Simulation summary

gallium mononitride, cadmium–beryllium defect pair (Cd_Ga–Be_i), charge +1, atom: Cd with 4 N at 2.17 to 2.30 Å, part of the defect; r2SCAN ΔSCF (remark: such values missed their lab check, which had only other elements); ΔE_B(Cd 3d) relative to Cd_Ga (q = -1): 1.05 eV; Cd 3d initial-state CLS vs. Cd_Ga (q = -1): 1.02 eV; Cd 3d XPS shift due to final-state effects (referenced to cadmium substituting for gallium in the -1 charge state): 0.03 eV
gallium monophosphide, cadmium–sulfur defect pair (Cd_Ga–S_P), charge 0, atom: Cd with 3 P at 2.48 Å and 1 S at 2.61 Å, part of the defect; r2SCAN ΔSCF (remark: such values missed their lab check, which had only other elements; one k-point can split like atoms by about 0.3 eV); ΔE_B(Cd 3d) relative to Cd_Ga (q = -1): 0.59 eV; Cd 3d initial-state CLS vs. Cd_Ga (q = -1): 0.48 eV; Cd 3d XPS shift due to final-state effects (referenced to cadmium substituting for gallium in the -1 charge state): 0.11 eV
zinc-blende InP [F-43m], Cd on In's site next to O on P's site, charge 0, atom: Cd with 3 P at 2.54 Å and 1 O at 2.69 Å, part of the defect; HSE06 ΔSCF on r2SCAN geometries (remark: such values missed their lab check, which had only other elements; HSE06 may give another structure; one k-point can split like atoms by about 0.3 eV); ΔE_B(Cd 3d) relative to Cd_In (q = -1): 0.77 eV
cadmium(II) telluride, germanium-for-cadmium substitution, charge 0, atom: Cd with 4 Te at 2.84 Å, 4.7 Å from the defect; r2SCAN ΔSCF (remark: such values missed their lab check, which had only other elements); Cd 3d core-electron binding energy shift (ΔCEBE) relative to the pristine lattice: 0.00 eV; initial-state Cd 3d binding-energy shift with respect to the pristine crystal: 0.02 eV; screening contribution to the Cd 3d binding-energy shift with respect to the pristine crystal: -0.02 eV